Calculated properties

BaAu2SiTe4 (I222), (010) surface, ending in 2 Te over BaAu2Si / r2SCAN+rVV10 / outer atoms move out from slab middle (Te) 0.08 Å
tetragonal Ba₃ZnON₂ (P4/mmm, No. 123), Al_Zn, Δμ at the growth limit of lowest defect ΔHf / r2SCAN with HSE06 band edges / formation energy with Fermi level at valence band top (charge +1) 0.70 eV / formation energy with Fermi level at valence band top (charge 0) 1.75 eV / formation energy with Fermi level at valence band top (charge -1) 3.13 eV
ZrPd (Cmcm), (001) surface, ending in ZrPd over ZrPd / r²SCAN / work function 3.9 eV
rhombohedral TlDyTe₂ (R3̄m, No. 166), (011̄2) face, Te-terminated, with TlDy beneath, from the bulk band edges / r2SCAN+rVV10 (remark: 4f levels left out) / ionization potential 4.9 eV
hexagonal BN, interstitial S (Sᵢ) diffusion, q=0 / r²SCAN / migration barrier (within the (0 0 1) plane) 0.11 eV
orthorhombic Ba₂Si₅N₈ (Pmn2₁, No. 31), C_N, site at 0 0.58 0.1, multiplicity 2, Wyckoff letter a / r2SCAN with HSE06 band edges (remark: further charges may be stable) / unpaired electrons (charge 0) 1 / unpaired electrons (charge -1) 0.00
trigonal CsNO₂ (P3₁21, No. 152), C_O, in equilibrium with the competing phases the host would decompose into / r2SCAN with HSE06 band edges (remark: further charges may be stable) / formation energy with Fermi level in mid gap 6.44 eV
tetragonal Mg₅SeS₄ (I4/mmm, No. 139), V_Se / HSE (remark: further charges may be stable) / transition level above valence band (+2/+1) 1.88 eV / transition level below conduction band (+2/+1) 1.64 eV / transition level above valence band (+1/0) 2.21 eV / transition level below conduction band (+1/0) 1.30 eV
tetragonal Sr₅Si₃ (I4/mcm, No. 140), (101) face, Sr-terminated, with Si, Sr, Si, Sr and Si beneath / r²SCAN / work function 3.0 eV
tetragonal SrCu₂O₄ (I4₁/a, No. 88), V_O / r2SCAN with HSE06 band edges (remark: further charges may be stable) / unpaired electrons (charge +2) 0.00 / unpaired electrons (charge +1) 1 / unpaired electrons (charge 0) 2
TbAg2Si2 (I4/mmm), (001) surface, ending in half a plane of Ag over Si / r²SCAN / work function 3.6 eV
monoclinic Sr₂CrMoO₆ (C2/m, No. 12), (201̄) face, terminated by a half-occupied layer of Cr, with 2 O beneath / r2SCAN+U / tensile surface stress averaged over directions -1.8 N/m
UO2Br (Cmcm) / HSE / calculated layer band gap 2.96 eV
wurtzite ZnO (P63mc), Sn on Zn's site next to Sn on Zn's site / PBE0 / metastable transition level above valence band (+3/+2) 1.86 eV
tetragonal Na₅Nd₄Si₄O₁₆F (I4̄, No. 82), F_O, 8g (0.2, 0.77, 0.05) / r2SCAN with HSE06 band edges (remark: 4f levels left out) / transition level above valence band (+1/-1) 5.08 eV / transition level below conduction band (+1/-1) 1.24 eV
alpha-Nb₂C (Pnma, No. 62), (101) face, Nb-terminated, with Nb and Nb beneath / r²SCAN / work function 3.6 eV